DFT results

Compound, Space group, Case, Theory, Calculated smallest direct gap [eV], measured
CsRbAgSb, Ama2, +3% biaxial strain in the (001) plane, HSE06, 1.621, -
Ga2AlBP4, R3m, on the lattice of Ga2AlBAs4, HSE06, 1.347, -
Cs3Bi2Br9 perovskite, -, +3% biaxial strain in the (0001) plane, PBEsol, 2.360, Cs3Bi2Br9 (P-3m1): band gap = 2.54 eV (undoped)
KHS, P2_1/m, -, HSE06, 4.415, -